Calculated properties

| Formula | Case | Theory | Remark | A_iso(⁶⁷Zn) [MHz] | Principal ⁶⁷Zn hyperfine coupling constant of smallest magnitude [MHz] | ⁶⁷Zn hyperfine principal value (intermediate in magnitude) [MHz] | Largest-magnitude principal value of the ⁶⁷Zn hyperfine tensor [MHz] |
|---|---|---|---|---|---|---|---|
| InGaZnO4 in the amorphous phase | Zn atom (neighbours O at 1.86, 1.87, 2.13 and 2.16 Å; nearest metal In at 2.87 Å; 2.88 Å from the defect) at an O vacancy holding two H (charge +1; as two H on metals; the missing O was bonded to 1 Ga and 2 Zn; nearest metals Zn at 1.7 Å, Zn at 2.6 Å, Ga at 3.5 Å, Zn at 3.5 Å and Zn at 3.5 Å) | LAK on r2SCAN geometries | a learned potential made the glass; the isotropic part lacks core polarization; this form is never the stable one in HSE06 | -5.3 | -4.5 | -5.0 | -6.5 |
| amorphous multicomponent oxide with In, Ga and Zn cations in a mole ratio of 1:3:6 | Zn atom (neighbours O at 1.86, 1.91 and 1.92 Å; nearest metal Zn at 2.98 Å; 2.32 Å from the defect) at an O vacancy (charge +1; the missing O was bonded to 1 In, 1 Ga and 2 Zn; nearest metals Ga at 1.9 Å, Zn at 2.0 Å, Zn at 2.3 Å, In at 2.8 Å and Ga at 3.5 Å) | LAK on r2SCAN geometries | not checked against measurements; a learned potential made the glass; the isotropic part lacks core polarization; this form is never the stable one in HSE06 | -12.8 | -9.0 | -14.2 | -15.1 |
| amorphous Ga-Zn oxide (Ga:Zn = 1:5) | Zn atom (neighbours O at 1.93, 1.98, 2.02 and 2.07 Å; nearest metal Zn at 2.77 Å; 5.26 Å from the defect) at an O vacancy (charge +1; the missing O was bonded to 4 Zn; nearest metals Zn at 1.7 Å, Zn at 1.9 Å, Zn at 2.1 Å, Zn at 2.5 Å and Zn at 3.4 Å) | DFT (r2SCAN) | not checked against measurements; a learned potential made the glass; the isotropic part lacks core polarization; this form is never the stable one in HSE06 | 5.1 | 4.5 | 4.7 | 6.2 |